First-principles data

At the rev-vdW-DF2 on r2SCAN+rVV10 geometries level, one H2O molecule on free-standing monolayer 1H-MoS2 with a hole of one ring (three Mo and three S columns) (remark: r2SCAN+rVV10 missed its lab check on the few such cases measured; the empty sheet may be in a higher spin state; the gas bonds to the opening on its way, and may stay there; the molecule can also react with the sheet; partly strain, at r2SCAN+rVV10's lattice constant; only a gas that has settled in a well meets a barrier) shows an energy relative to the free gas (at the transition state for passing through) of -1.52 eV.